Computed values

a single W adatom at an A step (with a square microfacet) of Ru(0001) by transition-state theory on PBEsol (remark: the same calculation in r2SCAN+rVV10 missed its lab check on barriers; the adatom is metastable, as it's lower once it enters or rearranges the surface) => per-path rate constant for adatom hopping on the terrace at 25 °C 82 s⁻¹, per-path rate constant for adatom hopping on the terrace at 100 °C 10000 s⁻¹, per-path rate constant for adatom hopping on the terrace at 250 °C 2.6e+06 s⁻¹, per-path rate constant for adatom hopping on the terrace at 400 °C 5.5e+07 s⁻¹
CF adsorbed on hydroxylated monoclinic HfO2(-111), with 2.3 terminal OH and 2.3 bridging OH per nm², coverage 0.76 per nm², reacted: split into CO (with O from the surface, on Hf) and F (on Hf), 1 C-F bond opened by ωB97M-V//r2SCAN+rVV10 (remark: not checked against measurements; other products may be lower) => energy of reactive adsorption from the gas phase, negative for exothermic adsorption -3.67 eV
CH3(ads) on CoSi2(110) with Co/Si termination by detailed balance with unit sticking on optB88-vdW//rev-vdW-DF2 (remark: the same calculation in rev-vdW-DF2 missed its lab check on binding energies) => log10 k_des (s⁻¹) at 200 °C -6.6, log10 k_des (s⁻¹) at 300 °C -2.6, log10 k_des (s⁻¹) at 400 °C 0.2
low-density a-InGaZnO4 (ρ = 5.24 g/cm³), O atom (bonded to 1 In and 2 Ga; 3.73 Å from the defect) at an O vacancy (charge 0; the missing O was bonded to 1 In and 2 Zn; nearest metals Zn at 1.6 Å, In at 1.8 Å, Zn at 2.1 Å, Zn at 3.8 Å and In at 4.0 Å) by HSE06 on r2SCAN geometries (remark: such values missed their lab check; a learned potential made the glass) => C_Q(¹⁷O) 6.24 MHz
Mo(NH2)Cl2* → MoCl2* + NH2* on the Mo/N-terminated β-Mo2N(001) surface by harmonic transition-state theory on r2SCAN+rVV10//rev-vdW-DF2 (remark: the same calculation in rev-vdW-DF2 missed its lab check on barriers) => log10 of the forward rate coefficient in s⁻¹ at 200 °C 5.4, log10 of the forward rate coefficient in s⁻¹ at 300 °C 6.8, log10 of the forward rate coefficient in s⁻¹ at 400 °C 7.7, log10 of the reverse rate coefficient in s⁻¹ per surface site at 300 °C, for unit coverages of the reacting species 8.5
CHCCH* → CHC* + CH* on Mo(110) by optB88-vdW//rev-vdW-DF2 (remark: the same calculation in rev-vdW-DF2 missed its lab check) => energy barrier for the surface reaction from the adsorbed initial state 0.51 eV
HF2⁻-induced Si–C bond scission in SiF3–CH3 (low-k OSG cluster model) in aqueous solution, 6 further explicit waters, etchant at 1 mol/L, associative path by ωB97M-V/SMD//B3LYP-D4 (remark: this method missed its lab check; the change with temperature is unreliable) => Gibbs energy of activation at 80 °C taken as the largest increase from the reactants or any preceding minimum 122.6 kJ mol⁻¹, log10(k_Eyring/s⁻¹) per bond at 80 °C with 1 mol/L etchant -5.3
electron-induced dipolar dissociation of gaseous BH2Br into Br⁻ and BH2⁺ by PBE0-D3(BJ)//ωB97X-D3(BJ) (remark: not checked against measurements) => 0 K thermochemical threshold energy 9.71 eV
unsupported ultrathin film of rutile-phase TiO2 (P42/mnm) consisting of 6 cation planes parallel to (100), 2×2 cell, with 1 × (O replaced by 2 F) on each face per 54 Å² cell by r2SCAN+rVV10 (remark: not checked against measurements) => average cation Bader charge in cation layer 1 (counted from the surface with the higher vacuum level) 2.30 e, average cation Bader charge in cation layer 2 (counted from the surface with the higher vacuum level) 2.35 e, average cation Bader charge in cation layer 3 (counted from the surface with the higher vacuum level) 2.36 e, average cation Bader charge in cation layer 4 (counted from the surface with the higher vacuum level) 2.36 e, average cation Bader charge in cation layer 5 (counted from the surface with the higher vacuum level) 2.35 e, average cation Bader charge in cation layer 6 (counted from the surface with the higher vacuum level) 2.30 e
gaseous Ni(CO)(N2), name: carbonyl(dinitrogen)nickel by ωB97M-V//ωB97X-D3(BJ) => E(cation, optimized) − E(cation, neutral geometry) -0.28 eV, anion energy change on optimisation from the neutral molecule's geometry -0.18 eV
monoclinic β polymorph of Ga2O3 (C2/m) with Ga-site Sb doping (site fraction 4.17%, dopant density 1.6×10²¹/cm³), periodic array of neutral dopants, site beside 6 O, at the undoped r2SCAN lattice, site symmetry m, no spin-orbit coupling by LAK on r2SCAN geometries (remark: not checked against measurements; another form is close in energy, and other methods may prefer it; the conduction band edge is ill-defined) => ΔE of the lowest split CBM level (doped minus undoped) -1.135 eV, Bloch spectral weight of the lowest-lying level of the split CB edge 45 %, doping-induced shift of the second-lowest level of the split conduction band edge 0.605 eV, spectral weight of the second-lowest sublevel of the split CBM 54 %
gas-phase dissociative electron attachment e⁻ + ZnPh → Zn + Ph⁻ by CCSD(T)//ωB97X-D3(BJ) (remark: not checked against measurements) => 0 K thermochemical threshold energy 0.08 eV
amorphous ternary oxide containing gallium and zinc in a mole ratio of 1 to 1, O atom (neighbours Ga at 1.92 Å (which has 3 O), Zn at 1.97 Å (4 O), Zn at 2.04 Å (4 O), Zn at 2.08 Å (4 O); 3.25 Å from the defect) at an O vacancy holding one H (charge 0; as H on metal; the missing O was bonded to 2 Ga and 2 Zn; nearest metals Ga at 1.8 Å, Ga at 1.8 Å, Zn at 2.3 Å, Zn at 2.3 Å and Zn at 3.5 Å) by r2SCAN (remark: a learned potential made the glass; this form is never the stable one in HSE06) => spin-up minus spin-down s-electron count in the atomic PAW sphere 0.011 electrons, p component of the local spin magnetization in the PAW sphere 0.068 electrons
rutile TiO2 supercell (16 formula units) containing 2 interstitial H plus 1 Sr substituting for Ti, lowest arrangement found, stress-free, space group P1 by HSE06 on r2SCAN+rVV10 geometries (remark: not checked against measurements; the rutile cell can't hold a distortion that may lower it) => calculated Eg 3.58 eV
c-Si, Se_Si center, charge +2, no free-carrier scattering, 1e20 defects/cm³ by HSE06 (partly with r2SCAN force constants) + T-matrix and Boltzmann transport (remark: the same calculation in r2SCAN missed its lab check on dopants that give free carriers; from a small supercell, whose images affect the defect strongly) => lattice thermal conductivity κL at 200 K 141 W/mK, lattice thermal conductivity κL at 400 K 72.4 W/mK, lattice thermal conductivity κL at 600 K 49.9 W/mK
wurtzite ZnO in P6_3mc, Mg_Zn-Sn_Zn complex, charge +2, atom: Mg with 4 O at 1.93 to 2.03 Å, part of the defect by r2SCAN => net Bader charge on Mg in the ground state 1.66 e
diffusion of the Mo vacancy along the coincidence interface of tetragonal MoSi2(110) with N-terminated wurtzite AlN(000-1), matched at 4:9 surface cells, rotated by 0.1°, AlN strained by -2.8% and -3.1% by r2SCAN (remark: this method missed its lab check; an idealized interface) => Em along [-111] 2.92 eV, Em in the plane, perpendicular to [-111] 2.92 eV, migration barrier along the easiest direction, referenced to bulk -2.98 eV, migration barrier in the easiest direction minus the bulk's, plus the segregation energy -5.61 eV
bare Cu(111) surface, reaction [C4H10N]* + Hf(NMe2)4 → NMe2* + [C4H10N]Hf(NMe2)3 (Hf(NMe2)4 = tetrakis(dimethylamido)hafnium) at a full inhibitor layer of butylamine (bound by BuNH2 → C4H10N* + ½ H2; 6.1 per nm²), 1.48 nm² cell, gas at 10 Pa by transition-state theory on r2SCAN+rVV10 (remark: not checked against measurements; a surface atom is drawn up, over an unknown barrier; an inhibitor lifts off the surface, over an unknown barrier; from a constrained structure, not a true saddle; includes a rearrangement of the surface; the top may be a constrained point on the way into the layer; with estimated vibrations) => Arrhenius activation energy for reaction from the adsorbed state (250 °C) 3.41 eV, log10 of the forward prefactor in s⁻¹ at 250 °C, with the adsorbed state as the initial state 9.9, log10 of the forward rate constant from the adsorbed state (s⁻¹) at 250 °C -22.9, log10 of the fraction of impinging molecules that react at 250 °C -38.5
bare TiN(100) slab, reaction iPrOH → C3H7O* + H* (by C-H scission, on the surface's metal atoms; iPrOH = isopropanol), 1.16 nm² cell, gas at 10 Pa by transition-state theory on optB88-vdW//r2SCAN+rVV10 (remark: r2SCAN+rVV10 missed its lab check on sticking probabilities; assumes that the H is carried off; its electronic state is in doubt; with estimated vibrations) => log10(net TOF / s⁻¹) at 150 °C, without competing reactions -9.7, log10(net TOF / s⁻¹) at 250 °C, without competing reactions -7.8, log10(net TOF / s⁻¹) at 350 °C, without competing reactions -6.5, log10(net TOF / s⁻¹) at 450 °C, without competing reactions -5.5
alpha-quartz SiO2 in P3_221, Al_Si-F_i complex, charge +1, spin 1/2, about C1 symmetry, nucleus: O with 1 Si at 1.62 Å and 1 Al at 1.69 Å, 2.63 Å from the atom with the most spin by PBEsol on HSE06 geometries (remark: a lower, rearranged state exists; HSE06, which gave the structure, may spread the hole too far) => isotropic part of the ¹⁷O hyperfine tensor -6.76 MHz, electron–nuclear dipolar coupling constant T for ¹⁷O (A∥ = A_iso + 2T) -33.8 MHz, ¹⁷O CQ 4.44 MHz, net unpaired spin inside the atomic Voronoi polyhedron 0.220 electrons
4H-SiC in P6_3mc, F_C-Va_Si complex, 4H polytype, charge -1, on the Si site with 4 C at 1.88 to 1.89 Å and the C site with 4 Si at 1.88 to 1.90 Å, atom: F with 3 Si at 1.91 to 2.36 Å, part of the defect by r2SCAN ΔSCF (remark: such values missed their lab check, which had only other elements; less sure, as charge may have moved towards the hole) => ΔEB(F 1s) relative to F_C (q = +1) -0.43 eV, final-state screening term in ΔEB(F 1s) relative to F_C(q = +1) -0.31 eV
pristine Rh(111), O atom (bonded to N) of intact adsorbed N2O, coverage 1.01 per nm² by PBEsol ΔSCF on r2SCAN+rVV10 geometries (remark: not checked against measurements; at best metastable, as a reacted form is lower) => O 1s CLS vs. N-bonded O in gas-phase N2O (WF of the adsorbate-free surface added) -5.80 eV
epitaxial Ru strained to the in-plane lattice of Mg(0001), 2 monolayers by r2SCAN+rVV10 => work function Φ 4.38 eV, shortest distance between the first layer and substrate Mg atoms 2.80 Å, layer-resolved Hirshfeld spin moment per atom of the top layer, absolute value 1.71 μ_B, d-band center of the top layer relative to the Fermi level -1.43 eV
clean Si(001) 2×1, reaction H2O(g) → OH* + H* (dissociative adsorption; OH goes to the Si atom and H to the Ge atom) at the two atoms of one dimer (bare Si and bare Ge), 2.36 nm² cell by r2SCAN+rVV10 (remark: not checked against measurements) => binding energy before reaction (negative if bound) -0.95 eV, E_rxn (product vs. separated reactants) -2.29 eV